Simulation summary

Calculations on interstitial H near the interface of nitrided SiO2 on 4H-SiC(11-20) (5.5 Å inside a-SiO$_2$ from interface 1, coordinated by 1 O (q = +1) or 1 Si (q = -1)) with TASK (remark: one site in one model; a metastable level in HSE06; its depth differs with its charge; the same calculation in HSE06 missed its lab check) yield a +1/0 CTL referenced to the 4H-SiC VBM of 1.85 eV and a 0/-1 CTL referenced to the 4H-SiC VBM of 1.07 eV.